Computed values

Sc₅Se₂ (space group C2/c); r2SCAN; volume 22 Å³ per atom
TiSn₃O₈ (space group Immm); rev-vdW-DF2; volume 12 Å³ per atom